Calculated properties

According to r2SCAN+U+rVV10 shifted to the HSE06 gap, the potassium lithium iron chloride KLiFeCl5 (C2/c) has an absorption threshold for vertical transitions at α = 1 μm⁻¹ of 2.99 eV, a calculated optical absorption onset relative to E_g of 0.07 eV, an absorption threshold for vertical transitions at α = 10 μm⁻¹ of 3.08 eV, an absorption coefficient at 589 nm from direct transitions of 0.00 per μm and a theoretical maximum power conversion efficiency of a 0.5 μm thick solar cell from direct absorption of 4.8 %.
At the r2SCAN+rVV10 shifted to the HSE06 gap level, TmHIBr (R3m) (remark: 4f levels left out) shows an absorption threshold for vertical transitions at α = 1 μm⁻¹ of 4.37 eV, a calculated optical absorption onset relative to E_g of 0.28 eV, an absorption threshold for vertical transitions at α = 10 μm⁻¹ of 4.47 eV, an absorption coefficient at 589 nm from direct transitions of 0.00 per μm and a theoretical maximum power conversion efficiency of a 0.5 μm thick solar cell from direct absorption of 0.0 %.
According to r2SCAN shifted to the HSE06 gap, K9Eu3Si12O32F2 (P-1) has an absorption threshold for vertical transitions at α = 1 μm⁻¹ of 4.07 eV, a calculated optical absorption onset relative to E_g of 0.00 eV, an absorption threshold for vertical transitions at α = 10 μm⁻¹ of 9.78 eV, an absorption coefficient at 589 nm from direct transitions of 0.00 per μm and a theoretical maximum power conversion efficiency of a 0.5 μm thick solar cell from direct absorption of 0.0 %.
At the r2SCAN+rVV10 shifted to the HSE06 gap level, RbF·2H2O (Pmc21) shows an absorption threshold for vertical transitions at α = 1 μm⁻¹ of 7.45 eV, a calculated optical absorption onset relative to E_g of 0.36 eV, an absorption threshold for vertical transitions at α = 10 μm⁻¹ of 8.71 eV, an absorption coefficient at 589 nm from direct transitions of 0.00 per μm and a theoretical maximum power conversion efficiency of a 0.5 μm thick solar cell from direct absorption of 0.0 %.
At the r2SCAN shifted to the HSE06 gap level, CsBF4 (Pnma) shows an absorption threshold for vertical transitions at α = 1 μm⁻¹ of 10.76 eV, a calculated optical absorption onset relative to E_g of 0.72 eV, an absorption threshold for vertical transitions at α = 10 μm⁻¹ of 11.26 eV, an absorption coefficient at 589 nm from direct transitions of 0.00 per μm and a theoretical maximum power conversion efficiency of a 0.5 μm thick solar cell from direct absorption of 0.0 %.
At the r2SCAN+U+rVV10 shifted to the HSE06 gap level, the sodium chromium chloride Na5CrCl8 (Cmmm) shows an absorption threshold for vertical transitions at α = 1 μm⁻¹ of 4.37 eV, a calculated optical absorption onset relative to E_g of 0.13 eV, an absorption threshold for vertical transitions at α = 10 μm⁻¹ of 4.81 eV, an absorption coefficient at 589 nm from direct transitions of 0.00 per μm and a theoretical maximum power conversion efficiency of a 0.5 μm thick solar cell from direct absorption of 0.0 %.
At the r2SCAN+rVV10 shifted to the HSE06 gap level, C16H13CuIN2P (P-1) shows an absorption threshold for vertical transitions at α = 1 μm⁻¹ of 3.11 eV, a calculated optical absorption onset relative to E_g of 0.02 eV, an absorption threshold for vertical transitions at α = 10 μm⁻¹ of 3.36 eV, an absorption coefficient at 589 nm from direct transitions of 0.00 per μm and a theoretical maximum power conversion efficiency of a 0.5 μm thick solar cell from direct absorption of 3.3 %.
At the r2SCAN+rVV10 shifted to the HSE06 gap level, C8H15N3O3S (P-1) shows an absorption threshold for vertical transitions at α = 1 μm⁻¹ of 4.26 eV, a calculated optical absorption onset relative to E_g of 0.04 eV, an absorption threshold for vertical transitions at α = 10 μm⁻¹ of 4.90 eV, an absorption coefficient at 589 nm from direct transitions of 0.00 per μm and a theoretical maximum power conversion efficiency of a 0.5 μm thick solar cell from direct absorption of 0.0 %.
According to r2SCAN+rVV10 shifted to the HSE06 gap, the rubidium indium aluminum chloride RbInAl2Cl8 (R-3) has an absorption threshold for vertical transitions at α = 1 μm⁻¹ of 5.14 eV, a calculated optical absorption onset relative to E_g of 0.04 eV, an absorption threshold for vertical transitions at α = 10 μm⁻¹ of 5.49 eV, an absorption coefficient at 589 nm from direct transitions of 0.00 per μm and a theoretical maximum power conversion efficiency of a 0.5 μm thick solar cell from direct absorption of 0.0 %.
At the r2SCAN shifted to the HSE06 gap level, the cerium tantalum oxide CeTa4O12 (I4/mmm) shows an absorption threshold for vertical transitions at α = 1 μm⁻¹ of 2.92 eV, a calculated optical absorption onset relative to E_g of 0.27 eV, an absorption threshold for vertical transitions at α = 10 μm⁻¹ of 3.10 eV, an absorption coefficient at 589 nm from direct transitions of 0.00 per μm and a theoretical maximum power conversion efficiency of a 0.5 μm thick solar cell from direct absorption of 5.2 %.
At the r2SCAN+U shifted to the HSE06 gap level, ZnMnSiO4 (Cmcm) shows an absorption threshold for vertical transitions at α = 1 μm⁻¹ of 4.48 eV, a calculated optical absorption onset relative to E_g of 1.14 eV, an absorption threshold for vertical transitions at α = 10 μm⁻¹ of 5.84 eV, an absorption coefficient at 589 nm from direct transitions of 0.00 per μm and a theoretical maximum power conversion efficiency of a 0.5 μm thick solar cell from direct absorption of 0.1 %.
According to r2SCAN shifted to the HSE06 gap, Na6OBr4 (R-3c) has an absorption threshold for vertical transitions at α = 1 μm⁻¹ of 3.53 eV, a calculated optical absorption onset relative to E_g of 0.34 eV, an absorption threshold for vertical transitions at α = 10 μm⁻¹ of 5.84 eV, an absorption coefficient at 589 nm from direct transitions of 0.00 per μm and a theoretical maximum power conversion efficiency of a 0.5 μm thick solar cell from direct absorption of 1.4 %.
At the r2SCAN shifted to the HSE06 gap level, the calcium iridium fluoride CaIrF5 (C2/c) shows an absorption threshold for vertical transitions at α = 1 μm⁻¹ of 4.04 eV, a calculated optical absorption onset relative to E_g of 0.90 eV, an absorption threshold for vertical transitions at α = 10 μm⁻¹ of 4.17 eV, an absorption coefficient at 589 nm from direct transitions of 0.00 per μm and a theoretical maximum power conversion efficiency of a 0.5 μm thick solar cell from direct absorption of 0.1 %.
According to r2SCAN shifted to the HSE06 gap + SOC, the rubidium neptunium oxide Rb5NpO6 (C2/m) has an absorption threshold for vertical transitions at α = 1 μm⁻¹ of 3.41 eV, a calculated optical absorption onset relative to E_g of 0.43 eV, an absorption threshold for vertical transitions at α = 10 μm⁻¹ of 4.58 eV, an absorption coefficient at 589 nm from direct transitions of 0.00 per μm and a theoretical maximum power conversion efficiency of a 0.5 μm thick solar cell from direct absorption of 2.2 %.
At the r2SCAN+rVV10 shifted to the HSE06 gap level, C12H26N2O10 (P-1) shows an absorption threshold for vertical transitions at α = 1 μm⁻¹ of 6.77 eV, a calculated optical absorption onset relative to E_g of 0.27 eV, an absorption threshold for vertical transitions at α = 10 μm⁻¹ of 7.49 eV, an absorption coefficient at 589 nm from direct transitions of 0.00 per μm and a theoretical maximum power conversion efficiency of a 0.5 μm thick solar cell from direct absorption of 0.0 %.
According to r2SCAN shifted to the HSE06 gap, the zirconium tin fluoride ZrSn3F10 (Cmcm) has an absorption threshold for vertical transitions at α = 1 μm⁻¹ of 5.41 eV, a calculated optical absorption onset relative to E_g of 0.28 eV, an absorption threshold for vertical transitions at α = 10 μm⁻¹ of 5.61 eV, an absorption coefficient at 589 nm from direct transitions of 0.00 per μm and a theoretical maximum power conversion efficiency of a 0.5 μm thick solar cell from direct absorption of 0.0 %.
At the r2SCAN+rVV10 shifted to the HSE06 gap level, C9H12N2O4 (P21) shows an absorption threshold for vertical transitions at α = 1 μm⁻¹ of 3.88 eV, a calculated optical absorption onset relative to E_g of 0.07 eV, an absorption threshold for vertical transitions at α = 10 μm⁻¹ of 3.88 eV, an absorption coefficient at 589 nm from direct transitions of 0.00 per μm and a theoretical maximum power conversion efficiency of a 0.5 μm thick solar cell from direct absorption of 0.1 %.
At the r2SCAN shifted to the HSE06 gap level, the magnesium tin oxide Mg2SnO4 (Pbam) shows an absorption threshold for vertical transitions at α = 1 μm⁻¹ of 5.05 eV, a calculated optical absorption onset relative to E_g of 0.36 eV, an absorption threshold for vertical transitions at α = 10 μm⁻¹ of 5.68 eV, an absorption coefficient at 589 nm from direct transitions of 0.00 per μm and a theoretical maximum power conversion efficiency of a 0.5 μm thick solar cell from direct absorption of 0.0 %.
At the r2SCAN+rVV10 shifted to the HSE06 gap level, the lithium barium gold sulfide LiBaAuS2 (P2/c) shows an absorption threshold for vertical transitions at α = 1 μm⁻¹ of 3.17 eV, a calculated optical absorption onset relative to E_g of 0.57 eV, an absorption threshold for vertical transitions at α = 10 μm⁻¹ of 3.53 eV, an absorption coefficient at 589 nm from direct transitions of 0.00 per μm and a theoretical maximum power conversion efficiency of a 0.5 μm thick solar cell from direct absorption of 2.4 %.
According to r2SCAN+rVV10 shifted to the HSE06 gap, CsLaCdS3 (Cmcm) has an absorption threshold for vertical transitions at α = 1 μm⁻¹ of 3.69 eV, a calculated optical absorption onset relative to E_g of 0.05 eV, an absorption threshold for vertical transitions at α = 10 μm⁻¹ of 4.23 eV, an absorption coefficient at 589 nm from direct transitions of 0.00 per μm and a theoretical maximum power conversion efficiency of a 0.5 μm thick solar cell from direct absorption of 0.6 %.
According to r2SCAN shifted to the HSE06 gap, Al4GeO8 (C2/m) has an absorption threshold for vertical transitions at α = 1 μm⁻¹ of 6.60 eV, a calculated optical absorption onset relative to E_g of 0.64 eV, an absorption threshold for vertical transitions at α = 10 μm⁻¹ of 7.27 eV, an absorption coefficient at 589 nm from direct transitions of 0.00 per μm and a theoretical maximum power conversion efficiency of a 0.5 μm thick solar cell from direct absorption of 0.0 %.
According to r2SCAN shifted to the HSE06 gap, the gadolinium bismuth oxide Gd3BiO7 (P-1) has an absorption threshold for vertical transitions at α = 1 μm⁻¹ of 3.12 eV, a calculated optical absorption onset relative to E_g of 0.25 eV, an absorption threshold for vertical transitions at α = 10 μm⁻¹ of 3.59 eV, an absorption coefficient at 589 nm from direct transitions of 0.00 per μm and a theoretical maximum power conversion efficiency of a 0.5 μm thick solar cell from direct absorption of 3.5 %.
According to r2SCAN shifted to the HSE06 gap, Fr2GeB4O9 (C2) has an absorption threshold for vertical transitions at α = 1 μm⁻¹ of 6.72 eV, a calculated optical absorption onset relative to E_g of 0.91 eV, an absorption threshold for vertical transitions at α = 10 μm⁻¹ of 7.73 eV, an absorption coefficient at 589 nm from direct transitions of 0.00 per μm and a theoretical maximum power conversion efficiency of a 0.5 μm thick solar cell from direct absorption of 0.0 %.
At the r2SCAN+rVV10 shifted to the HSE06 gap level, C24H40O6 (P-1) shows an absorption threshold for vertical transitions at α = 1 μm⁻¹ of 5.89 eV, a calculated optical absorption onset relative to E_g of 0.10 eV, an absorption threshold for vertical transitions at α = 10 μm⁻¹ of 6.34 eV, an absorption coefficient at 589 nm from direct transitions of 0.00 per μm and a theoretical maximum power conversion efficiency of a 0.5 μm thick solar cell from direct absorption of 0.0 %.
According to r2SCAN shifted to the HSE06 gap, PmSnSbO6 (P-31c) (remark: 4f levels left out) has an absorption threshold for vertical transitions at α = 1 μm⁻¹ of 5.30 eV, a calculated optical absorption onset relative to E_g of 0.30 eV, an absorption threshold for vertical transitions at α = 10 μm⁻¹ of 5.99 eV, an absorption coefficient at 589 nm from direct transitions of 0.00 per μm and a theoretical maximum power conversion efficiency of a 0.5 μm thick solar cell from direct absorption of 0.0 %.
According to r2SCAN shifted to the HSE06 gap, Ba7Hf(BO3)6 (R-3) has an absorption threshold for vertical transitions at α = 1 μm⁻¹ of 6.32 eV, a calculated optical absorption onset relative to E_g of 0.32 eV, an absorption threshold for vertical transitions at α = 10 μm⁻¹ of 6.51 eV, an absorption coefficient at 589 nm from direct transitions of 0.00 per μm and a theoretical maximum power conversion efficiency of a 0.5 μm thick solar cell from direct absorption of 0.0 %.
According to r2SCAN shifted to the HSE06 gap, LiSbO3 (Pnna) has an absorption threshold for vertical transitions at α = 1 μm⁻¹ of 4.87 eV, a calculated optical absorption onset relative to E_g of 0.59 eV, an absorption threshold for vertical transitions at α = 10 μm⁻¹ of 5.61 eV, an absorption coefficient at 589 nm from direct transitions of 0.00 per μm and a theoretical maximum power conversion efficiency of a 0.5 μm thick solar cell from direct absorption of 0.0 %.
At the r2SCAN shifted to the HSE06 gap level, Ba3SrSb2O9 (P-3m1) shows an absorption threshold for vertical transitions at α = 1 μm⁻¹ of 3.46 eV, a calculated optical absorption onset relative to E_g of 0.72 eV, an absorption threshold for vertical transitions at α = 10 μm⁻¹ of 4.63 eV, an absorption coefficient at 589 nm from direct transitions of 0.00 per μm and a theoretical maximum power conversion efficiency of a 0.5 μm thick solar cell from direct absorption of 1.3 %.
According to r2SCAN shifted to the HSE06 gap, RbSrPO4 (P21/m) has an absorption threshold for vertical transitions at α = 1 μm⁻¹ of 7.54 eV, a calculated optical absorption onset relative to E_g of 1.00 eV, an absorption threshold for vertical transitions at α = 10 μm⁻¹ of 8.15 eV, an absorption coefficient at 589 nm from direct transitions of 0.00 per μm and a theoretical maximum power conversion efficiency of a 0.5 μm thick solar cell from direct absorption of 0.0 %.
At the r2SCAN shifted to the HSE06 gap level, the lithium protactinium sulfide Li5PaS5 (C2/m) shows an absorption threshold for vertical transitions at α = 1 μm⁻¹ of 3.04 eV, a calculated optical absorption onset relative to E_g of 0.02 eV, an absorption threshold for vertical transitions at α = 10 μm⁻¹ of 3.13 eV, an absorption coefficient at 589 nm from direct transitions of 0.00 per μm and a theoretical maximum power conversion efficiency of a 0.5 μm thick solar cell from direct absorption of 4.1 %.
According to r2SCAN shifted to the HSE06 gap, TaAsO4 (Pc) has an absorption threshold for vertical transitions at α = 1 μm⁻¹ of 4.11 eV, a calculated optical absorption onset relative to E_g of 0.19 eV, an absorption threshold for vertical transitions at α = 10 μm⁻¹ of 4.54 eV, an absorption coefficient at 589 nm from direct transitions of 0.00 per μm and a theoretical maximum power conversion efficiency of a 0.5 μm thick solar cell from direct absorption of 0.0 %.
At the r2SCAN+U+rVV10 shifted to the HSE06 gap level, MnGaCl5 (C2/c) shows an absorption threshold for vertical transitions at α = 1 μm⁻¹ of 4.82 eV, a calculated optical absorption onset relative to E_g of 0.38 eV, an absorption threshold for vertical transitions at α = 10 μm⁻¹ of 5.57 eV, an absorption coefficient at 589 nm from direct transitions of 0.00 per μm and a theoretical maximum power conversion efficiency of a 0.5 μm thick solar cell from direct absorption of 0.0 %.